{"formula": "Fe2RbS3", "sg": "Cmcm, no. 63", "xc": "DFT (PBE)", "maximum distance from S to its first-shell neighbors [angstrom]": 2.192}
{"formula": "Cd7S3Se2Te2", "sg": "Imm2, no. 44", "case": "+1% (010) biaxial strain", "xc": "DFT (PBE)", "maximum distance from S to its first-shell neighbors [angstrom]": 2.635, "ε_zz (z normal to the (010) plane) [%]": -0.884}
{"formula": "Mo3S2Te6W", "sg": "Imm2, no. 44", "xc": "rev-vdW-DF2", "maximum distance from S to its first-shell neighbors [angstrom]": 2.455}
{"formula": "Mo4S3Se5", "sg": "Pm", "case": "+0.5% uniaxial strain along [100]", "xc": "PBE+D3(BJ)", "maximum distance from S to its first-shell neighbors [angstrom]": 2.407, "mean transverse strain ε_trans [%]": -0.093}
{"formula": "Mo2S8WZr", "sg": "Pmm2, no. 25", "case": "uniaxial strain ε = -2% along [100]", "xc": "PBE+D3(BJ)", "maximum distance from S to its first-shell neighbors [angstrom]": 2.557, "mean transverse strain ε_trans [%]": 0.361}
{"formula": "Mo3ReS8", "sg": "Pmm2, no. 25", "xc": "PBE+D3(BJ)", "maximum distance from S to its first-shell neighbors [angstrom]": 2.440}
{"formula": "Mo2ReS8Ta", "sg": "Pmm2, no. 25", "xc": "r2SCAN+D3(BJ)", "maximum distance from S to its first-shell neighbors [angstrom]": 2.436}
{"formula": "Pd2Se3S", "sg": "Pc", "case": "at 2 GPa", "xc": "rev-vdW-DF2", "maximum distance from S to its first-shell neighbors [angstrom]": 2.541, "volume change [%]": -7.589}
{"formula": "ordered GeS0.5Se0.5", "sg": "Pmn21, no. 31", "case": "under 3 GPa pressure", "xc": "rVV10", "maximum distance from S to its first-shell neighbors [angstrom]": 2.505, "volume change [%]": -7.870}
{"formula": "ZrPtS4", "sg": "P2/m", "case": "+1% uniaxial strain along [001]", "xc": "PBE+D3(BJ)", "maximum distance from S to its first-shell neighbors [angstrom]": 2.557, "mean transverse strain ε_trans [%]": -0.231}
{"formula": "Ga2TeS", "sg": "Fmmm", "case": "at 1.5 GPa", "xc": "r2SCAN meta-GGA", "maximum distance from S to its first-shell neighbors [angstrom]": 2.295, "volume change [%]": -4.755}
{"formula": "Hf2S7SeSn2", "sg": "P1, no. 1", "case": "+1.5% (001) biaxial strain", "xc": "DFT (PBEsol)", "maximum distance from S to its first-shell neighbors [angstrom]": 2.870, "ε_zz (z normal to the (001) plane) [%]": -1.228}
{"formula": "WSSe", "sg": "Pm", "case": "-1.2% biaxial strain in the (001) plane", "xc": "PBE+D3(BJ)", "maximum distance from S to its first-shell neighbors [angstrom]": 2.411, "ε_zz (z normal to the (001) plane) [%]": 0.437}
{"formula": "CRuS", "sg": "Pmn21, no. 31", "xc": "DFT (PBE)", "maximum distance from S to its first-shell neighbors [angstrom]": 1.774}
{"formula": "MoS2Se2W", "sg": "Pm, no. 6", "case": "-1% (001) biaxial strain", "xc": "PBE+D3(BJ)", "maximum distance from S to its first-shell neighbors [angstrom]": 2.401, "ε_zz (z normal to the (001) plane) [%]": 0.375}
{"formula": "CrCuK4S4", "sg": "I222, no. 23", "xc": "DFT (PBEsol)", "maximum distance from S to its first-shell neighbors [angstrom]": 2.341}
{"formula": "HfO4S4W3", "sg": "Cmmm, no. 65", "case": "+0.75% (001) biaxial strain", "xc": "DFT (PBE)", "maximum distance from S to its first-shell neighbors [angstrom]": 2.478, "ε_zz (z normal to the (001) plane) [%]": -0.626}
{"formula": "Pt3S2Se4", "sg": "C2/m", "case": "-1.6% uniaxial strain along [010]", "xc": "rev-vdW-DF2", "maximum distance from S to its first-shell neighbors [angstrom]": 2.416, "mean transverse strain ε_trans [%]": 0.821}
{"formula": "HfP2S6", "sg": "Fdd2, no. 43", "case": "+0.5% (001) biaxial strain", "xc": "r2SCAN meta-GGA", "maximum distance from S to its first-shell neighbors [angstrom]": 2.032, "ε_zz (z normal to the (001) plane) [%]": -0.174}
{"formula": "Mo4SSe7", "sg": "Cm", "case": "-0.8% uniaxial strain along [010]", "xc": "PBE+D3(BJ)", "maximum distance from S to its first-shell neighbors [angstrom]": 2.405, "mean transverse strain ε_trans [%]": 0.147}
{"formula": "Ta3WS8", "sg": "Imm2", "case": "+2.4% biaxial strain in the (010) plane", "xc": "PBE+D3(BJ)", "maximum distance from S to its first-shell neighbors [angstrom]": 2.489, "ε_zz (z normal to the (010) plane) [%]": -0.837}
{"formula": "SSe2TeZn4", "sg": "Pm, no. 6", "case": "-0.75% (010) biaxial strain", "xc": "DFT (PBEsol)", "maximum distance from S to its first-shell neighbors [angstrom]": 2.380, "ε_zz (z normal to the (010) plane) [%]": 0.575}
{"formula": "beta-SSn", "case": "uniaxial strain ε = -2.4% along [001]", "xc": "rev-vdW-DF2", "maximum distance from S to its first-shell neighbors [angstrom]": 2.891, "mean transverse strain ε_trans [%]": 0.729}
{"formula": "ordered GaSe0.625S0.375", "sg": "Cm, no. 8", "case": "-2.4% (100) biaxial strain", "xc": "r2SCAN+D3(BJ)", "maximum distance from S to its first-shell neighbors [angstrom]": 2.325, "ε_zz (z normal to the (100) plane) [%]": 1.401}
{"formula": "W2MoS3Se3", "sg": "Cm", "case": "-0.75% biaxial strain in the (001) plane", "xc": "PBE+D3(BJ)", "maximum distance from S to its first-shell neighbors [angstrom]": 2.413, "ε_zz (z normal to the (001) plane) [%]": 0.442}
{"formula": "CuS3Ta", "sg": "Pnma, no. 62", "case": "+2.4% (001) biaxial strain", "xc": "DFT (PBEsol)", "maximum distance from S to its first-shell neighbors [angstrom]": 2.673, "ε_zz (z normal to the (001) plane) [%]": -1.716}
{"formula": "C2N2S2Sr", "sg": "C2/c, no. 15", "case": "-2% (001) biaxial strain", "xc": "r2SCAN meta-GGA", "maximum distance from S to its first-shell neighbors [angstrom]": 1.616, "ε_zz (z normal to the (001) plane) [%]": 1.293}
{"formula": "NiPS3", "sg": "C2/m", "case": "+3.6% uniaxial strain along [010]", "xc": "PBE+D3(BJ)", "remark": "not the ground state", "maximum distance from S to its first-shell neighbors [angstrom]": 2.060, "mean transverse strain ε_trans [%]": -0.814}
{"formula": "CdS3Zn2", "sg": "Imm2, no. 44", "case": "-0.5% (100) biaxial strain", "xc": "DFT (PBE)", "maximum distance from S to its first-shell neighbors [angstrom]": 2.555, "ε_zz (z normal to the (100) plane) [%]": 0.400}
{"formula": "S2W", "sg": "P21/c, no. 14", "case": "uniaxial strain ε = -3% along [001]", "xc": "DFT (PBEsol)", "remark": "doubtful", "maximum distance from S to its first-shell neighbors [angstrom]": 2.664}
{"formula": "KMoS2", "sg": "P-1, no. 2", "case": "uniaxial strain ε = +2% along [100]", "xc": "DFT (PBEsol)", "maximum distance from S to its first-shell neighbors [angstrom]": 2.591, "mean transverse strain ε_trans [%]": -0.472}
{"formula": "O5STi", "sg": "Pnma, no. 62", "case": "+0.8% (100) biaxial strain", "xc": "DFT (PBE)", "maximum distance from S to its first-shell neighbors [angstrom]": 1.493, "ε_zz (z normal to the (100) plane) [%]": -0.544}